Calculated properties

At the RPBE level, Fe transport along the Σ9 (221) symmetric [1-10]-tilt grain boundary in face-centered cubic Cu (remark: the same calculation in r2SCAN missed its lab check) shows a relative stability of substitutional Fe (energy above the lowest-energy Fe state there) of 0.00 eV, an energy of the Fe_Cu–v_Cu pair above the most favourable Fe configuration there of 0.57 eV and an energy penalty for Fe as an interstitial or interstitialcy relative to its most stable state there of 0.90 eV.
At the r2SCAN+rVV10 level, an m-HfO<sub>2</sub> (001) slab in vacuum (P21/c, 6 cation layers) (O → NH substitution, 2 per 26 Å² on each side) (remark: not checked against measurements) shows an average nearest-neighbour bond length in cation plane 1 counted inwards from the surface (mean of upper and lower faces) of 2.073 Å, an average nearest-neighbour bond length in cation plane 2 counted inwards from the surface (mean of upper and lower faces) of 2.130 Å and an average nearest-neighbour bond length in cation plane 3 counted inwards from the surface (mean of upper and lower faces) of 2.123 Å.
At the optB88-vdW//rev-vdW-DF2 level, the reaction Ir(EtCp)(chd)* → Ir(cyclo[C(CHCH3)CHCHCHCH])(chd)* + H* on Ir(211) precovered with 7.7 O per nm² (1.82 nm² cell, chd: 1,3-cyclohexadiene) (remark: the same calculation in rev-vdW-DF2 missed its lab check on clean surfaces' barriers; DFT didn't follow the whole path; it binds differently on the clean surface; the clean surface's value is doubtful) shows a ΔE<sub>a</sub>,app (covered − clean), with gas-phase reference states of 3.31 eV.
At the LAK level, Ta2Se [P4/nmm] (r2SCAN structure) (remark: without dispersion, so weakly bound layers or chains may lie too far apart) shows an average Fermi velocity of 3.31 ×10⁵ m/s.
According to PBEsol (partly with r2SCAN force constants) + T-matrix and Boltzmann transport, interstitial Zn in zinc-blende AlAs [F-43m] (charge +2, no free-carrier scattering, 1e20 defects/cm³) (remark: the same calculation in r2SCAN missed its lab check on dopants that give free carriers; the defect's scattering is probably a little low) has a thermal conductivity (lattice part, 200 K) of 45.7 W/(m·K), a thermal conductivity (lattice part, 400 K) of 25.9 W/(m·K) and a thermal conductivity (lattice part, 600 K) of 18.2 W/(m·K).
According to r2SCAN, an H atom (neighbours In at 1.71 Å (which has 3 O); nearest O at 3.06 and 3.21 Å) at an O vacancy holding two H (charge 0; as two H on metals; the missing O was bonded to 2 In and 1 Zn; nearest metals In at 2.1 Å, In at 2.5 Å, Zn at 2.5 Å, Zn at 2.6 Å and Zn at 3.7 Å) in reduced-density amorphous InGaZnO<sub>4</sub> (ρ = 4.75 g cm⁻³) (remark: such values missed their lab check, which had only other elements; a learned potential made the glass) has a NQCC C_Q for ²H of 0.063 MHz and an EFG asymmetry parameter η of 0.04.
At the r2SCAN+rVV10 level, an isolated Cu adatom on Co(0001) with 25% Ru in the top layer (remark: this method missed its lab check on metal adatoms; the added element's arrangement is assumed) shows an adatom binding energy relative to the free atom (negative = bound) of -3.426 eV.
According to LDA, Sc-Nb co-doped Pbcn HfO<sub>2</sub> (12.5 cat.% Sc, 12.5 cat.% Nb) (relaxed lattice parameters and positions (zero stress), one Hf<sub>24</sub>Sc<sub>4</sub>Nb<sub>4</sub>O<sub>64</sub> SQS, no configurational averaging) (remark: not checked against measurements) has an energy above the polar orthorhombic phase (Pca2_1) of 100.7 meV per formula unit.